Relaxed structures from a DFT study of these cases, among others:
- the reaction O(surface) + 2 HCl(g) → 2 Cl(surface) + H2O(g) on initially bare α-quartz SiO2(0001), closed by siloxane bridges, after replacing 0.7 O per nm² by 2 Cl each
- the reaction O(surface) + Cl2(g) → 2 Cl(surface) + 1/2 O2(g) on initially bare α-quartz SiO2(0001), closed by siloxane bridges, after replacing 0.7 O per nm² by 2 Cl each
- the reaction O(surface) + 2 HCl(g) → 2 Cl(surface) + H2O(g) on initially bare α-quartz SiO2(0001), closed by siloxane bridges, after replacing 1.4 O per nm² by 2 Cl each
- the reaction O(surface) + Cl2(g) → 2 Cl(surface) + 1/2 O2(g) on initially bare α-quartz SiO2(0001), closed by siloxane bridges, after replacing 1.4 O per nm² by 2 Cl each
- the reaction O(surface) + 2 HCl(g) → 2 Cl(surface) + H2O(g) on initially bare α-quartz SiO2(0001), closed by siloxane bridges, after replacing 2.8 O per nm² by 2 Cl each
- the reaction O(surface) + Cl2(g) → 2 Cl(surface) + 1/2 O2(g) on initially bare α-quartz SiO2(0001), closed by siloxane bridges, after replacing 2.8 O per nm² by 2 Cl each
- the removal of one surface atom as SiCl4(g) on initially bare α-quartz SiO2(0001), closed by siloxane bridges, after replacing 2.8 O per nm² by 2 Cl each
- the reaction O(surface) + 2 HCl(g) → 2 Cl(surface) + H2O(g) on initially bare α-quartz SiO2(0001), closed by siloxane bridges, after replacing 3.5 O per nm² by 2 Cl each

They can include metastable forms and reference structures, such as a clean host or a free molecule. Learned potentials proposed many of the starting structures, and made any amorphous part.

The surface at one coverage (Cl8H14O73Si35), relaxed in r2SCAN+rVV10 with the first 56 atoms held:
130
Lattice="12.8783 0 0 -6.4392 11.153 0 0 0 27" pbc="T T F"
O 4.898 0.035 2
H 0.004 0.703 2.009
O 0.299 1.628 2
H 8.283 2.296 2.009
O 8.578 3.221 2
H 3.683 3.89 2.009
O 3.978 4.815 2
H -0.916 5.483 2.009
O -0.621 6.408 2
H 7.363 7.076 2.009
O 7.658 8.001 2
H 2.764 8.669 2.009
O 3.058 9.595 2
H -1.836 10.263 2.009
H 6.634 0.006 2.192
H 2.035 1.599 2.192
H 10.314 3.192 2.192
H 5.714 4.786 2.192
H 1.115 6.379 2.192
H -3.484 7.972 2.192
H 4.794 9.565 2.192
O 7.541 0.274 2.441
O 2.942 1.867 2.441
O -1.658 3.46 2.441
O 6.621 5.053 2.441
O 2.022 6.647 2.441
O -2.578 8.24 2.441
O 5.701 9.833 2.441
Si 4.106 0.968 3.098
Si -0.493 2.562 3.098
Si 7.786 4.155 3.098
Si 3.187 5.748 3.098
Si -1.413 7.341 3.098
Si 6.866 8.935 3.098
Si 2.267 10.528 3.098
O 9.677 0.513 3.697
O 5.077 2.107 3.697
O 0.478 3.7 3.697
O 8.757 5.293 3.697
O 4.157 6.887 3.697
O -0.442 8.48 3.697
O -5.042 10.073 3.697
O -0.869 1.538 4.291
O 7.41 3.131 4.291
O 2.81 4.724 4.291
O -1.789 6.317 4.291
O 6.49 7.911 4.291
O 1.891 9.504 4.291
O -2.709 11.097 4.291
Si 10.744 0.739 4.89
Si 6.144 2.333 4.89
Si 1.545 3.926 4.89
Si -3.054 5.519 4.89
Si 5.225 7.113 4.89
Si 0.625 8.706 4.89
Si -3.974 10.299 4.89
O 4.732 10.4 5.29
O -3.3 8.908 5.362
O 6.569 0.909 5.478
O 2.024 2.527 5.543
O 10.295 4.116 5.573
O 5.806 5.747 5.565
O 1.124 7.346 5.621
O -0.14 9.537 6.048
O 10.069 1.512 6.106
O 5.431 3.223 6.067
O 0.881 4.829 6.105
O 9.117 6.39 6.054
O 4.492 7.913 6.079
O -4.685 11.127 6.08
Si 4.385 9.445 6.528
Si -3.741 7.918 6.552
Si 1.686 1.463 6.718
Si 9.956 3.003 6.709
Si -0.204 11.018 6.655
Si 5.485 4.693 6.767
Si 0.856 6.29 6.838
O 7.657 8.43 6.913
O 8.447 3.141 7.23
O 2.924 9.641 7.157
O 4.794 0.07 7.346
O 0.209 1.732 7.301
O 4.122 5.215 7.464
O -0.556 6.643 7.584
O 5.505 9.843 7.605
O 7.389 0.074 7.761
O -2.774 8.072 7.822
O 2.744 1.571 7.932
O 10.959 3.061 7.972
O 6.527 4.626 8.009
O 1.966 6.409 8.027
Si 6.871 9.161 8.095
Si 2.18 10.391 8.369
Si 3.99 0.77 8.566
Si -0.629 2.293 8.567
Si 7.76 3.739 8.564
Si -1.522 7.437 8.629
Si 3.372 5.96 8.693
O -5.241 10.325 8.895
O 9.595 0.259 9.129
O 6.499 7.949 9.075
O 4.92 1.842 9.323
O 8.811 4.719 9.274
O 4.069 7.246 9.427
O -0.828 8.698 9.371
O 1.656 9.31 9.454
O 11.935 1.067 9.57
O 7.374 2.521 9.566
Cl 0.376 3.695 9.598
O -2.13 6.434 9.743
O -2.892 10.805 9.67
Si 5.266 8.097 10.113
Si 10.823 0.061 10.161
Si 6.228 1.598 10.243
Cl 3.281 4.639 10.231
Si 0.252 9.53 10.237
Si -4.357 10.432 10.247
O 4.819 9.655 10.274
O 0.025 11.141 10.32
Si 9.548 5.582 10.41
O 8.412 6.485 11.106
O -4.495 9.052 11.059
Cl 1.501 0.768 11.483
O 6.024 7.658 11.488
Si 7.65 7.755 11.725
Cl 10.342 4.36 11.808
Cl 10.264 0.642 12.013
Cl 5.939 2.25 12.132
Cl 0.336 8.786 12.105
Cl 7.924 7.828 13.721

The surface at one coverage (Cl10H14O72Si35), relaxed in r2SCAN+rVV10 with the first 56 atoms held:
131
Lattice="12.8783 0 0 -6.4392 11.153 0 0 0 27" pbc="T T F"
O 4.898 0.035 2
H 0.004 0.703 2.009
O 0.299 1.628 2
H 8.283 2.296 2.009
O 8.578 3.221 2
H 3.683 3.89 2.009
O 3.978 4.815 2
H -0.916 5.483 2.009
O -0.621 6.408 2
H 7.363 7.076 2.009
O 7.658 8.001 2
H 2.764 8.669 2.009
O 3.058 9.595 2
H -1.836 10.263 2.009
H 6.634 0.006 2.192
H 2.035 1.599 2.192
H 10.314 3.192 2.192
H 5.714 4.786 2.192
H 1.115 6.379 2.192
H -3.484 7.972 2.192
H 4.794 9.565 2.192
O 7.541 0.274 2.441
O 2.942 1.867 2.441
O -1.658 3.46 2.441
O 6.621 5.053 2.441
O 2.022 6.647 2.441
O -2.578 8.24 2.441
O 5.701 9.833 2.441
Si 4.106 0.968 3.098
Si -0.493 2.562 3.098
Si 7.786 4.155 3.098
Si 3.187 5.748 3.098
Si -1.413 7.341 3.098
Si 6.866 8.935 3.098
Si 2.267 10.528 3.098
O 9.677 0.513 3.697
O 5.077 2.107 3.697
O 0.478 3.7 3.697
O 8.757 5.293 3.697
O 4.157 6.887 3.697
O -0.442 8.48 3.697
O -5.042 10.073 3.697
O -0.869 1.538 4.291
O 7.41 3.131 4.291
O 2.81 4.724 4.291
O -1.789 6.317 4.291
O 6.49 7.911 4.291
O 1.891 9.504 4.291
O -2.709 11.097 4.291
Si 10.744 0.739 4.89
Si 6.144 2.333 4.89
Si 1.545 3.926 4.89
Si -3.054 5.519 4.89
Si 5.225 7.113 4.89
Si 0.625 8.706 4.89
Si -3.974 10.299 4.89
O 6.867 0.967 5.508
O 2.07 2.511 5.471
O 1.16 7.307 5.509
O -3.448 8.921 5.537
O 10.305 4.154 5.571
O 5.904 5.766 5.568
O 4.78 10.557 5.63
O 9.809 1.704 5.922
O 4.298 8.051 5.924
O 9.096 6.424 6.045
O 1.79 -0.001 6.086
O 5.502 3.244 6.053
O 0.973 4.768 6.134
O 0 9.633 6.06
Si 9.439 3.177 6.545
Si 0.908 10.911 6.527
Si 6.388 4.525 6.556
Si 3.927 9.522 6.565
Si 1.67 1.494 6.656
O 7.935 3.899 6.656
Si 0.839 6.264 6.697
Si -3.919 7.891 6.686
O 2.425 10.224 6.66
Cl -0.241 1.849 7.23
Cl 7.039 8.221 7.236
Cl -1.067 6.455 7.294
O 6.961 0.302 7.99
O 2.589 1.709 7.956
O 5.943 4.981 8.028
O 1.758 6.531 7.993
O 9.972 3.183 8.067
O -3.127 8.137 8.062
O 4.449 9.497 8.087
Si 7.104 0.058 9.576
Si 2.513 1.584 9.572
Si 10.543 3.175 9.571
Si 6.163 4.815 9.614
Si 1.633 6.387 9.611
Si 5.017 9.523 9.591
Si -3.071 8.013 9.676
O -1.231 4.331 9.791
O 1.256 9.732 9.831
O 6.114 10.691 9.792
O 11.228 1.761 9.911
O 6.784 3.36 9.91
O 3.046 0.129 10.001
O 2.156 4.926 10.034
O 5.711 8.117 9.962
O 1.006 1.786 10.101
O -2.54 6.556 10.103
O 0.113 6.568 10.11
O 8.103 1.146 10.227
O 3.481 2.695 10.219
O 7.167 5.955 10.155
O 5.664 0.241 10.271
O 2.543 7.52 10.305
O -4.53 8.273 10.31
O -2.028 9.096 10.252
O 4.755 4.985 10.377
Si -0.352 1.002 10.477
Si -1.212 5.758 10.544
O 9.329 3.421 10.613
O 3.789 9.789 10.614
Si 6.999 7.473 10.683
Si -2.112 10.631 10.731
Si 7.928 2.649 10.799
Si 3.403 4.21 10.763
Si 2.368 9.052 10.788
Cl -0.473 0.846 12.49
Cl -1.195 5.502 12.549
Cl 7.396 2.641 12.743
Cl 6.734 7.501 12.686
Cl 1.774 9.166 12.712
Cl -2.309 10.759 12.734
Cl 3.151 4.224 12.763

The surface at one coverage (Cl10H14O72Si35), relaxed in r2SCAN+rVV10 with the first 56 atoms held:
131
Lattice="12.8783 0 0 -6.4392 11.153 0 0 0 27" pbc="T T F"
O 4.898 0.035 2
H 0.004 0.703 2.009
O 0.299 1.628 2
H 8.283 2.296 2.009
O 8.578 3.221 2
H 3.683 3.89 2.009
O 3.978 4.815 2
H -0.916 5.483 2.009
O -0.621 6.408 2
H 7.363 7.076 2.009
O 7.658 8.001 2
H 2.764 8.669 2.009
O 3.058 9.595 2
H -1.836 10.263 2.009
H 6.634 0.006 2.192
H 2.035 1.599 2.192
H 10.314 3.192 2.192
H 5.714 4.786 2.192
H 1.115 6.379 2.192
H -3.484 7.972 2.192
H 4.794 9.565 2.192
O 7.541 0.274 2.441
O 2.942 1.867 2.441
O -1.658 3.46 2.441
O 6.621 5.053 2.441
O 2.022 6.647 2.441
O -2.578 8.24 2.441
O 5.701 9.833 2.441
Si 4.106 0.968 3.098
Si -0.493 2.562 3.098
Si 7.786 4.155 3.098
Si 3.187 5.748 3.098
Si -1.413 7.341 3.098
Si 6.866 8.935 3.098
Si 2.267 10.528 3.098
O 9.677 0.513 3.697
O 5.077 2.107 3.697
O 0.478 3.7 3.697
O 8.757 5.293 3.697
O 4.157 6.887 3.697
O -0.442 8.48 3.697
O -5.042 10.073 3.697
O -0.869 1.538 4.291
O 7.41 3.131 4.291
O 2.81 4.724 4.291
O -1.789 6.317 4.291
O 6.49 7.911 4.291
O 1.891 9.504 4.291
O -2.709 11.097 4.291
Si 10.744 0.739 4.89
Si 6.144 2.333 4.89
Si 1.545 3.926 4.89
Si -3.054 5.519 4.89
Si 5.225 7.113 4.89
Si 0.625 8.706 4.89
Si -3.974 10.299 4.89
O 10.254 4.058 5.398
O 1.062 7.25 5.415
O 6.611 0.902 5.468
O 2.085 2.538 5.521
O 5.61 5.666 5.454
O 4.878 10.517 5.535
O -3.46 8.905 5.557
O 1.814 0.022 6.102
O 9.986 1.545 6.065
O 5.418 3.148 6.09
O 0.841 4.753 6.085
O 9.176 6.339 6.108
O 4.534 7.991 6.079
O 0.053 9.52 6.148
Si 9.915 3.054 6.607
Si 1.705 1.511 6.715
Si 5.313 4.65 6.669
Si 0.776 6.26 6.654
Si -3.737 7.825 6.744
Si 4.568 9.474 6.744
Si -0.015 11.031 6.695
O 0.173 1.749 7.183
O 8.464 3.273 7.269
O -0.657 6.482 7.341
O 7.659 8.041 7.319
O 3.89 4.875 7.412
O 3.181 9.929 7.422
Cl -1.811 11.086 7.58
O -1.837 3.322 7.718
O 6.489 4.936 7.728
O 7.508 0.214 7.817
O 1.915 6.568 7.752
O 2.604 1.814 8.03
O -2.695 7.899 7.986
O 5.641 9.496 7.954
Si -0.526 2.631 8.335
Si 7.685 4.108 8.409
Si 3.12 5.823 8.493
Si -1.424 7.114 8.619
Si 6.905 8.71 8.573
Si 2.336 10.702 8.558
O 0.389 3.84 8.892
O 8.649 5.181 9.127
O 4.13 6.912 9.116
O 9.515 0.779 9.309
O -5.03 9.818 9.273
O -0.462 8.176 9.374
O 7.053 3.108 9.522
O -0.939 1.657 9.568
Si 3.125 1.814 9.566
O -1.831 5.902 9.633
O 1.836 9.54 9.568
O 4.511 2.638 9.668
O 6.546 7.55 9.651
O 2.527 5.004 9.758
O 3.209 0.318 10.168
Si 10.455 1.733 10.225
O 10.082 3.317 10.227
Si 1.354 3.985 10.183
Si 9.863 4.927 10.168
Si 5.308 6.671 10.206
O 5.54 5.072 10.343
Si 0.526 9.01 10.343
Si 5.715 3.455 10.375
O 2.031 2.562 10.497
Si -4.241 10.288 10.595
Cl -0.371 10.66 11.102
Cl -3.202 8.729 11.355
Cl 0.321 4.535 11.818
Cl 1.139 7.829 11.858
Cl 4.806 7.38 12.028
Cl -5.552 10.916 11.997
Cl 10.408 1.051 12.116
Cl 9.35 5.449 12.053
Cl 5.911 2.875 12.294

The surface at one coverage (Cl10H14O72Si35), relaxed in r2SCAN+rVV10 with the first 56 atoms held:
131
Lattice="12.8783 0 0 -6.4392 11.153 0 0 0 27" pbc="T T F"
O 4.898 0.035 2
H 0.004 0.703 2.009
O 0.299 1.628 2
H 8.283 2.296 2.009
O 8.578 3.221 2
H 3.683 3.89 2.009
O 3.978 4.815 2
H -0.916 5.483 2.009
O -0.621 6.408 2
H 7.363 7.076 2.009
O 7.658 8.001 2
H 2.764 8.669 2.009
O 3.058 9.595 2
H -1.836 10.263 2.009
H 6.634 0.006 2.192
H 2.035 1.599 2.192
H 10.314 3.192 2.192
H 5.714 4.786 2.192
H 1.115 6.379 2.192
H -3.484 7.972 2.192
H 4.794 9.565 2.192
O 7.541 0.274 2.441
O 2.942 1.867 2.441
O -1.658 3.46 2.441
O 6.621 5.053 2.441
O 2.022 6.647 2.441
O -2.578 8.24 2.441
O 5.701 9.833 2.441
Si 4.106 0.968 3.098
Si -0.493 2.562 3.098
Si 7.786 4.155 3.098
Si 3.187 5.748 3.098
Si -1.413 7.341 3.098
Si 6.866 8.935 3.098
Si 2.267 10.528 3.098
O 9.677 0.513 3.697
O 5.077 2.107 3.697
O 0.478 3.7 3.697
O 8.757 5.293 3.697
O 4.157 6.887 3.697
O -0.442 8.48 3.697
O -5.042 10.073 3.697
O -0.869 1.538 4.291
O 7.41 3.131 4.291
O 2.81 4.724 4.291
O -1.789 6.317 4.291
O 6.49 7.911 4.291
O 1.891 9.504 4.291
O -2.709 11.097 4.291
Si 10.744 0.739 4.89
Si 6.144 2.333 4.89
Si 1.545 3.926 4.89
Si -3.054 5.519 4.89
Si 5.225 7.113 4.89
Si 0.625 8.706 4.89
Si -3.974 10.299 4.89
O 6.594 0.887 5.397
O 4.847 10.466 5.397
O 2.015 2.52 5.514
O 10.323 4.111 5.54
O 5.814 5.736 5.53
O -3.498 8.88 5.483
O 1.135 7.327 5.565
O 10.046 1.54 6.091
O 5.449 3.2 6.081
O 0.833 4.81 6.076
O 9.156 6.353 6.1
O 4.51 7.946 6.067
O -0.128 9.526 6.062
O -4.677 11.131 6.083
Si 4.532 9.458 6.61
Si -0.181 11.035 6.603
Si 1.681 1.468 6.694
Si 9.981 3.031 6.703
Si 5.48 4.691 6.733
Si -3.784 7.847 6.691
Si 0.815 6.282 6.77
O 3.079 9.777 7.212
O 4.809 0.14 7.254
O 0.208 1.697 7.303
O 8.493 3.25 7.261
O 4.066 5.182 7.341
O 7.636 8.038 7.351
O -0.573 6.697 7.502
O 7.423 0.141 7.678
O 5.676 9.675 7.721
O 2.762 1.658 7.876
O -2.716 8.115 7.862
O 11.005 3.104 7.956
O 6.506 4.689 7.987
O 1.894 6.368 7.966
Si 2.237 10.54 8.338
Si 4.072 0.938 8.455
Si 3.347 6.004 8.534
Si 6.912 8.948 8.46
Si -0.595 2.321 8.561
Si 7.786 3.886 8.566
Si -1.439 7.493 8.623
O 4.002 7.416 9
O 9.524 0.513 9.119
O 5.067 2.027 9.098
O -5.01 10.085 9.077
O 8.765 4.968 9.248
O -0.739 8.753 9.371
O 1.718 9.445 9.41
Cl 0.513 3.682 9.539
O 11.937 1.129 9.6
O 7.457 2.696 9.625
O -1.946 6.426 9.728
O 6.383 8.043 9.705
O -2.726 11.07 9.653
O 6.503 0.125 10.22
Si 10.724 0.231 10.169
Si 6.262 1.737 10.156
Cl 3.382 4.798 10.16
Si 4.827 8.2 10.157
Si 0.318 9.665 10.194
O 4.552 9.794 10.197
Si -4.022 10.403 10.313
Si -3.158 5.584 10.384
O -3.541 9.083 11.098
O 8.811 6.546 11.317
Cl 10.483 4.111 11.532
Cl 1.539 0.527 11.611
Cl 10.22 0.759 12.048
Cl 5.769 2.325 12.025
Cl 4.407 7.456 11.972
Cl 0.505 9.024 12.089
Si -3.856 7.904 12.158
Cl 7.38 8.352 13.232
Cl -2.308 7.669 13.433

The surface at one coverage (Cl10H14O72Si35), relaxed in r2SCAN+rVV10 with the first 56 atoms held:
131
Lattice="12.8783 0 0 -6.4392 11.153 0 0 0 27" pbc="T T F"
O 4.898 0.035 2
H 0.004 0.703 2.009
O 0.299 1.628 2
H 8.283 2.296 2.009
O 8.578 3.221 2
H 3.683 3.89 2.009
O 3.978 4.815 2
H -0.916 5.483 2.009
O -0.621 6.408 2
H 7.363 7.076 2.009
O 7.658 8.001 2
H 2.764 8.669 2.009
O 3.058 9.595 2
H -1.836 10.263 2.009
H 6.634 0.006 2.192
H 2.035 1.599 2.192
H 10.314 3.192 2.192
H 5.714 4.786 2.192
H 1.115 6.379 2.192
H -3.484 7.972 2.192
H 4.794 9.565 2.192
O 7.541 0.274 2.441
O 2.942 1.867 2.441
O -1.658 3.46 2.441
O 6.621 5.053 2.441
O 2.022 6.647 2.441
O -2.578 8.24 2.441
O 5.701 9.833 2.441
Si 4.106 0.968 3.098
Si -0.493 2.562 3.098
Si 7.786 4.155 3.098
Si 3.187 5.748 3.098
Si -1.413 7.341 3.098
Si 6.866 8.935 3.098
Si 2.267 10.528 3.098
O 9.677 0.513 3.697
O 5.077 2.107 3.697
O 0.478 3.7 3.697
O 8.757 5.293 3.697
O 4.157 6.887 3.697
O -0.442 8.48 3.697
O -5.042 10.073 3.697
O -0.869 1.538 4.291
O 7.41 3.131 4.291
O 2.81 4.724 4.291
O -1.789 6.317 4.291
O 6.49 7.911 4.291
O 1.891 9.504 4.291
O -2.709 11.097 4.291
Si 10.744 0.739 4.89
Si 6.144 2.333 4.89
Si 1.545 3.926 4.89
Si -3.054 5.519 4.89
Si 5.225 7.113 4.89
Si 0.625 8.706 4.89
Si -3.974 10.299 4.89
O 4.877 10.483 5.408
O 6.616 0.927 5.538
O 1.982 2.491 5.466
O 10.335 4.12 5.537
O 5.707 5.708 5.52
O 1.095 7.277 5.464
O -3.513 8.871 5.481
O 10.061 1.571 6.099
O 5.453 3.18 6.08
O 0.915 4.784 6.127
O 9.08 6.335 6.066
O 4.538 7.975 6.076
O -0.092 9.529 6.079
O -4.665 11.122 6.088
Si 4.543 9.487 6.628
Si 1.713 1.465 6.682
Si 10.047 3.061 6.73
Si 5.446 4.659 6.722
Si 0.678 6.284 6.674
Si -3.867 7.826 6.66
Si -0.155 11.011 6.712
O -0.887 6.417 7.102
O 3.093 9.878 7.196
O 4.817 0.091 7.344
O 7.545 8.034 7.295
O 0.262 1.64 7.357
O 8.612 3.342 7.402
Cl 3.692 4.962 7.654
O 2.846 1.727 7.791
O 5.645 9.7 7.789
O -1.745 3.16 7.929
O 6.56 4.834 7.864
O -2.808 8.023 7.862
O 0.92 11.127 7.911
O 1.51 6.776 7.993
Si -1.517 7.223 8.369
Si 6.938 8.994 8.439
Si 4.122 1.034 8.462
Si 2.247 10.405 8.465
Si -0.517 2.34 8.585
Si 7.823 4.135 8.564
O -4.847 10.094 8.909
O 5.173 2.137 8.986
O -0.415 8.252 8.953
Si 1.104 7.747 9.239
O 9.462 0.356 9.347
O 8.667 5.31 9.271
O 1.98 9.087 9.371
Cl 0.707 3.629 9.542
O 11.89 1.214 9.648
O -1.83 6.196 9.569
O 7.423 3.103 9.741
O 3.663 0.222 9.776
O 6.545 8.157 9.777
Si -3.868 10.286 10.19
Si 10.753 0.281 10.312
Si 6.103 2.372 10.285
Si -3.065 5.558 10.373
O 4.742 9.886 10.396
O -3.095 8.927 10.618
Cl 1.21 6.684 10.943
Si 5.537 8.611 10.971
Cl 6.615 0.64 11.2
Cl 10.388 3.854 11.273
Cl 4.366 7.053 11.416
O -3.569 6.557 11.543
O -4.743 10.748 11.482
Cl 5.125 3.546 11.61
Si -3.087 8.037 11.977
Cl 10.347 0.823 12.216
O 6.293 9.053 12.323
Si -5.237 9.835 12.741
Cl -1.262 8.002 12.824
O -4.11 8.705 13.036
Cl -5.552 10.975 14.357

The surface at one coverage (Cl14H14O70Si35), relaxed in r2SCAN+rVV10 with the first 56 atoms held:
133
Lattice="12.8783 0 0 -6.4392 11.153 0 0 0 27" pbc="T T F"
O 4.898 0.035 2
H 0.004 0.703 2.009
O 0.299 1.628 2
H 8.283 2.296 2.009
O 8.578 3.221 2
H 3.683 3.89 2.009
O 3.978 4.815 2
H -0.916 5.483 2.009
O -0.621 6.408 2
H 7.363 7.076 2.009
O 7.658 8.001 2
H 2.764 8.669 2.009
O 3.058 9.595 2
H -1.836 10.263 2.009
H 6.634 0.006 2.192
H 2.035 1.599 2.192
H 10.314 3.192 2.192
H 5.714 4.786 2.192
H 1.115 6.379 2.192
H -3.484 7.972 2.192
H 4.794 9.565 2.192
O 7.541 0.274 2.441
O 2.942 1.867 2.441
O -1.658 3.46 2.441
O 6.621 5.053 2.441
O 2.022 6.647 2.441
O -2.578 8.24 2.441
O 5.701 9.833 2.441
Si 4.106 0.968 3.098
Si -0.493 2.562 3.098
Si 7.786 4.155 3.098
Si 3.187 5.748 3.098
Si -1.413 7.341 3.098
Si 6.866 8.935 3.098
Si 2.267 10.528 3.098
O 9.677 0.513 3.697
O 5.077 2.107 3.697
O 0.478 3.7 3.697
O 8.757 5.293 3.697
O 4.157 6.887 3.697
O -0.442 8.48 3.697
O -5.042 10.073 3.697
O -0.869 1.538 4.291
O 7.41 3.131 4.291
O 2.81 4.724 4.291
O -1.789 6.317 4.291
O 6.49 7.911 4.291
O 1.891 9.504 4.291
O -2.709 11.097 4.291
Si 10.744 0.739 4.89
Si 6.144 2.333 4.89
Si 1.545 3.926 4.89
Si -3.054 5.519 4.89
Si 5.225 7.113 4.89
Si 0.625 8.706 4.89
Si -3.974 10.299 4.89
O 6.705 0.905 5.36
O 2.074 2.519 5.478
O 10.297 4.104 5.478
O 5.629 5.686 5.527
O 1.053 7.274 5.495
O -3.537 8.892 5.527
O 4.849 10.552 5.629
O 9.984 1.576 6.041
O 5.455 3.127 6.106
O 0.811 4.713 6.07
O 9.154 6.396 6.099
O 4.6 8.028 6.093
O -0.066 9.565 6.061
O -4.679 11.139 6.076
Si -0.051 11.081 6.596
Si 1.728 1.48 6.666
Si 9.939 3.056 6.652
Si 5.343 4.618 6.707
Si 0.763 6.198 6.662
Si -3.696 7.874 6.775
Si 4.631 9.476 6.836
O 4.936 0.29 7.174
O 0.25 1.757 7.247
O 8.457 3.295 7.242
O 3.862 4.736 7.348
O -0.686 6.317 7.355
O 3.212 9.782 7.577
O 7.519 0.191 7.704
O 7.876 8.158 7.691
O -1.854 3.228 7.827
O 1.884 6.395 7.792
O -2.437 8.143 7.755
O 2.806 1.633 7.859
O 6.441 4.837 7.87
O 5.777 9.578 8.004
Si 4.165 0.968 8.411
Si -0.504 2.588 8.401
Si 7.758 4.112 8.443
Si -1.154 7.437 8.407
Si 3.126 5.647 8.463
Si 2.33 10.76 8.522
O 0.085 8.47 8.645
Si 7.055 8.988 8.823
O 0.436 3.784 8.941
O 9.644 0.843 9.085
O 5.041 2.12 9.12
Cl 4.41 7.043 9.071
Cl 9.068 5.458 9.156
O -4.967 10.192 9.532
O -2.507 10.934 9.467
O -0.832 1.607 9.645
O 7.36 3.129 9.655
O 2.644 4.809 9.751
O 1.727 10.04 9.84
O -1.453 6.881 9.912
O 6.696 8.045 10.113
Si 0.692 8.853 10.11
Si 1.373 3.955 10.242
Si 10.658 1.136 10.309
Si 6.022 2.537 10.33
Si -3.579 10.177 10.386
O -3.192 8.624 10.635
Cl 2.054 2.202 10.936
Cl 1.761 7.452 11.081
Si -1.792 7.954 11.096
O -0.611 9.09 11.062
Cl 4.534 10.616 11.392
Cl 6.529 0.989 11.511
Cl 9.956 2.594 11.515
Cl 5.124 3.922 11.48
Si 6.603 7.615 11.67
Cl 0.294 4.702 11.769
Cl 7.766 6.012 12.062
Cl -3.341 10.968 12.249
Cl 4.727 7.163 12.279
Cl -1.907 7.121 12.91
Cl 7.165 9.085 12.932

The surface at one coverage (Cl14H14O70Si35), relaxed in r2SCAN+rVV10 with the first 56 atoms held:
133
Lattice="12.8783 0 0 -6.4392 11.153 0 0 0 27" pbc="T T F"
O 4.898 0.035 2
H 0.004 0.703 2.009
O 0.299 1.628 2
H 8.283 2.296 2.009
O 8.578 3.221 2
H 3.683 3.89 2.009
O 3.978 4.815 2
H -0.916 5.483 2.009
O -0.621 6.408 2
H 7.363 7.076 2.009
O 7.658 8.001 2
H 2.764 8.669 2.009
O 3.058 9.595 2
H -1.836 10.263 2.009
H 6.634 0.006 2.192
H 2.035 1.599 2.192
H 10.314 3.192 2.192
H 5.714 4.786 2.192
H 1.115 6.379 2.192
H -3.484 7.972 2.192
H 4.794 9.565 2.192
O 7.541 0.274 2.441
O 2.942 1.867 2.441
O -1.658 3.46 2.441
O 6.621 5.053 2.441
O 2.022 6.647 2.441
O -2.578 8.24 2.441
O 5.701 9.833 2.441
Si 4.106 0.968 3.098
Si -0.493 2.562 3.098
Si 7.786 4.155 3.098
Si 3.187 5.748 3.098
Si -1.413 7.341 3.098
Si 6.866 8.935 3.098
Si 2.267 10.528 3.098
O 9.677 0.513 3.697
O 5.077 2.107 3.697
O 0.478 3.7 3.697
O 8.757 5.293 3.697
O 4.157 6.887 3.697
O -0.442 8.48 3.697
O -5.042 10.073 3.697
O -0.869 1.538 4.291
O 7.41 3.131 4.291
O 2.81 4.724 4.291
O -1.789 6.317 4.291
O 6.49 7.911 4.291
O 1.891 9.504 4.291
O -2.709 11.097 4.291
Si 10.744 0.739 4.89
Si 6.144 2.333 4.89
Si 1.545 3.926 4.89
Si -3.054 5.519 4.89
Si 5.225 7.113 4.89
Si 0.625 8.706 4.89
Si -3.974 10.299 4.89
O 10.361 4.112 5.44
O 6.619 0.91 5.481
O 1.193 7.355 5.549
O -3.499 8.873 5.483
O 4.781 10.477 5.468
O 2.013 2.548 5.572
O 5.534 5.683 5.59
O 0.756 4.852 5.942
O 10.121 1.617 6.112
O 5.452 3.137 6.103
O 9.127 6.338 6.098
O 4.563 7.979 6.085
O -0.08 9.546 6.082
O -4.63 11.137 6.084
Si 1.811 1.446 6.745
Si 10.194 3.124 6.706
Si 0.807 6.279 6.683
Si -3.801 7.839 6.689
Si 4.525 9.461 6.692
Si -0.086 11.034 6.697
Si 5.308 4.598 6.781
O -0.633 6.6 7.325
O 7.611 8.077 7.328
O 4.948 0.103 7.447
O 8.8 3.473 7.445
O 3.082 9.672 7.38
O 0.375 1.549 7.475
O 3.855 4.581 7.522
O -1.422 3.394 7.692
O 7.502 0.107 7.807
O 2.98 1.686 7.835
O 6.522 4.832 7.836
O 5.665 9.731 7.804
O 1.92 6.232 7.871
O -2.715 8.05 7.86
O 1.23 3.814 8.289
Si -0.054 2.834 8.353
Si 2.507 4.811 8.416
Si 7.017 9.124 8.404
Si 7.884 4.271 8.506
Si -1.401 7.39 8.507
Si 2.315 10.537 8.5
Si 4.241 1.014 8.574
O -4.734 10.231 8.766
O -0.49 8.58 9.116
O 5.24 2.119 9.179
O 8.73 5.467 9.215
Cl 9.976 0.787 9.269
Cl 4.226 7.218 9.544
O 7.489 3.268 9.706
O -1.758 6.351 9.691
O 1.822 9.606 9.717
O 3.752 0.159 9.854
O -0.304 2.435 9.902
O 6.74 8.467 9.853
O 2.854 4.717 9.983
Si -3.981 10.425 10.192
Si -2.913 5.389 10.267
Si 0.571 8.793 10.319
Si 6.089 2.842 10.353
O 10.508 3.872 10.365
O 5.247 4.139 10.848
Si 5.561 8.018 10.838
Cl 1.166 7.019 11.031
Si -1.184 3.061 11.102
Cl -3.33 8.732 11.061
Si 3.694 4.285 11.277
Cl 1.155 0.071 11.511
Cl 4.6 9.499 11.805
Cl -0.236 9.764 11.881
Cl 6.552 1.742 11.968
Cl 3.052 2.502 11.966
Cl -0.039 4.269 12.249
Cl 9.499 5.826 12.186
Cl 6.4 6.805 12.192
Cl 10.924 1.675 12.345
Cl 3.442 5.578 12.802
